First-principles data

Ir2YMgGe2 (space group P-3m1) | SevenNet-0 (machine-learned potential) | lowest Γ-point phonon frequency excluding acoustic modes (imaginary reported as negative) 62.13 1/cm
NbBiBa2O6 (space group C2/m) | PBEsol | lowest Γ-point phonon frequency excluding acoustic modes (imaginary reported as negative) 61.34 1/cm | mean high-frequency relative permittivity 6.061 | direction-averaged n(0) 2.462
Ba3BPO3 (space group P6_3/mmc) | r2SCAN | lowest Γ-point phonon frequency excluding acoustic modes (imaginary reported as negative) 47.21 1/cm | mean phonon thermal conductivity κ_ph at a temperature of 300 K 1.722 W m-1 K-1 | lattice contribution to the thermal conductivity normal to the c axis at 300 K 1.800 W m-1 K-1
SrBa2S3 (space group Immm) | r2SCAN | lowest Γ-point phonon frequency excluding acoustic modes (imaginary reported as negative) 77.85 1/cm